DFT results

Formula & Symmetry & System & Method & Remark & Defect formation enthalpy ΔHf [eV] \\
\hline
hexagonal WMoS2Se2 & P-6m2, hexagonal & neutral Mo vacancy (V_Mo), (0001) biaxial strain ε = -1.5% (indexed on the ordered crystal's axes), 24 atoms per cell, elemental reference states & DFT (PBE) & doubtful: it includes the strain energy of another functional's geometry & 4.56 \\
La4BiSb3 & Pm-3m & neutral Bi-on-Sb antisite, 32-atom cell, from the pure elements & rSCAN & doubtful: it includes the strain energy of another functional's geometry & 0.46 \\
monoclinic TiNb2Al9 & C2/m, monoclinic & neutral interstitial C (C_i), 36-atom supercell, referenced to the pure elements & DFT (PBE) & - & 0.89 \\
WMoSe4 & P-6m2 & neutral W-on-Se antisite (next to 3 Mo), 24-atom cell, from the pure elements & PET-OMat-S (machine-learned potential) & doubtful: it includes the strain energy of another functional's geometry & 5.40 \\
ordered Sb2Se0.5Te2.5 & - & neutral Se-on-Sb antisite (Se_Sb) (next to 1 Se and 5 Te) in a sheet, 20-atom supercell, referenced to the pure elements & MACE-MPA-0+D3(BJ) (machine-learned potential) & - & 0.88 \\
tetragonal SrHfCu2Sb4 & P4mm, tetragonal & neutral Sb vacancy (V_Sb) (site 2 of 3), 32-atom supercell, referenced to the pure elements & DFT (PBE) & - & 0.69 \\
trigonal TiSnS3Se & P3m1, trigonal & neutral Se-on-S antisite (Se_S) (site 1 of 6), 36-atom supercell, referenced to the pure elements & PET-OMat-S+D3(BJ) (machine-learned potential) & - & 0.42 \\
Cs2Te3 & Cc & neutral Te vacancy (5-fold site), 30-atom cell, Cs-rich & r2SCAN meta-GGA & doubtful: it includes the strain energy of another functional's geometry & 0.09 \\
rhombohedral Pb4S2SeTe & R3m, rhombohedral & neutral S-on-Se antisite (S_Se), (0001) biaxial strain ε = -2%, 32-atom cell, relative to the pure elements & DFT (PBE) & - & 0.03 \\
rhombohedral ordered AlP0.4As0.6 & R3m, rhombohedral & neutral As vacancy (V_As) (site 3 of 3), 40-atom supercell, referenced to the pure elements & SevenNet-l3i5 (machine-learned potential) & - & 3.66 \\
trigonal Mg4GeSiO8 & P3m1, trigonal & neutral Si-on-Mg antisite (Si_Mg) (site 1 of 2), 28-atom supercell, referenced to the pure elements & DFT-LDA & doubtful: it includes the strain energy of another functional's geometry & 4.93 \\
Li6MgCl8 Suzuki phase & - & neutral Cl vacancy (V_Cl) (6-fold site), 30-atom supercell, referenced to the pure elements & DFT (PBEsol) & - & 4.63 \\
orthorhombic K2GeAs2 & Ibam, orthorhombic & neutral Ge vacancy (V_Ge), 30-atom supercell, referenced to the pure elements & r2SCAN meta-GGA & - & 3.29 \\
trigonal In5AlN6 & P3m1, trigonal & neutral N self-interstitial (N_i), 36-atom supercell, referenced to the pure elements & DFT (PBE) & - & 2.01 \\
rhombohedral Ca2NI & R-3m, rhombohedral & neutral Ca vacancy (V_Ca), 28-atom supercell, referenced to the pure elements & r2SCAN meta-GGA & doubtful: it includes the strain energy of another functional's geometry & 4.96 \\
MoAlB MAB phase & Cmcm & neutral Mo vacancy, 30-atom cell, from the pure elements & DFT-LDA & doubtful: it includes the strain energy of another functional's geometry & 3.11 \\
trigonal Au5CuSn6 & P-3m1, trigonal & neutral Sn vacancy (V_Sn) (site 1 of 3), 36-atom supercell, referenced to the pure elements & r2SCAN meta-GGA & doubtful & 1.03 \\
monoclinic ordered TiSi0.875Ge0.125 & P2/m, monoclinic & neutral Ti vacancy (V_Ti) (site 2 of 4), 32-atom supercell, referenced to the pure elements & PET-OMat-S (machine-learned potential) & - & 1.60 \\
rhombohedral ordered Ge0.5Si2.5N4 & R-3m, rhombohedral & neutral N vacancy (V_N) (next to 1 Ge and 3 Si), 28-atom supercell, referenced to the pure elements & MACE-MPA-0 (machine-learned potential) & - & 4.11 \\
Hf2InC MAX phase & P63/mmc & neutral C interstitial, 32-atom cell, from the pure elements & r2SCAN meta-GGA & - & 2.65 \\
RhIrO4 & Cmmm & neutral O vacancy (next to 2 Ir and 1 Rh), 24-atom cell, from the pure elements & DFT (PBE) & doubtful: it includes the strain energy of another functional's geometry & 3.02 \\
triclinic Hf3Zr3C2N2 & P1, triclinic & neutral N self-interstitial (N_i), 30-atom supercell, referenced to the pure elements & r2SCAN meta-GGA & doubtful: it includes the strain energy of another functional's geometry & -3.60 \\
fluorite-type Al2Cu & - & neutral Al-on-Cu antisite (Al_Cu), Al-rich limit, 24-atom supercell & PET-MAD-S 1.6 (machine-learned potential) & - & 0.31 \\
rhombohedral MgCdSn2O6 & R3, rhombohedral & neutral Sn vacancy (V_Sn) (site 2 of 2), 40-atom supercell, referenced to the pure elements & DFT (PBEsol) & - & 10.94 \\
tetragonal ZrCuSiP & P4/nmm, tetragonal & neutral P self-interstitial (P_i), 32-atom supercell, referenced to the pure elements & r2SCAN meta-GGA & doubtful: it includes the strain energy of another functional's geometry & 3.90 \\
ZrNCl & R-3m & neutral N vacancy, 24-atom cell, from the pure elements & SCAN & doubtful: it includes the strain energy of another functional's geometry & 3.63 \\
C15b Laves phase MgCu4Sn & - & neutral interstitial N (N_i), 24-atom supercell, referenced to the pure elements & PET-OMat-S (machine-learned potential) & - & 1.95 \\
rock-salt titanium mononitride & - & neutral Ti vacancy (V_Ti), Ti-rich limit, 32-atom supercell & DFT (PBEsol) & - & 3.92 \\
trigonal HfPtSe2Te2 & P3m1, trigonal & neutral Hf vacancy (V_Hf), 24-atom supercell, referenced to the pure elements & DFT-LDA & doubtful: it includes the strain energy of another functional's geometry & 4.57 \\
tetragonal ordered Hf0.25Zr0.75N & I4/mmm, tetragonal & neutral interstitial C (C_i), 32-atom supercell, referenced to the pure elements & PET-OMat-S (machine-learned potential) & - & 4.18 \\
monoclinic GeSi2N4 & Pm, monoclinic & neutral Ge-on-Si antisite (Ge_Si) (site 1 of 4), 28-atom supercell, referenced to the pure elements & DFT (PBEsol) & doubtful: it includes the strain energy of another functional's geometry & 2.36 \\
trigonal ScCu2InO4 & P-3m1, trigonal & neutral O vacancy (V_O) (site 2 of 2), 32-atom supercell, referenced to the pure elements & DFT-LDA & - & 4.45 \\